1. LiNd₂RuO₆ (P2₁/c, monoclinic): r2SCAN (remark: 4f moments left out) volume that the loosest Li atom takes up -3.9 Å³, change of the cell's net moment with one Li atom removed 0.54 μB
2. LiNdGeO₄ (Pbcn, orthorhombic): r2SCAN (remark: 4f moments left out) volume that the loosest Li atom takes up 1.3 Å³, change of the cell's net moment with one Li atom removed 0.99 μB
3. Li₆Be₃(BO₃)₄ (P1̄, triclinic): r2SCAN volume that the loosest Li atom takes up 2.0 Å³, change of the cell's net moment with one Li atom removed 0.99 μB
4. LiGeBO₄ (I4̄, tetragonal): r2SCAN volume that the loosest Li atom takes up -2.1 Å³, change of the cell's net moment with one Li atom removed 1 μB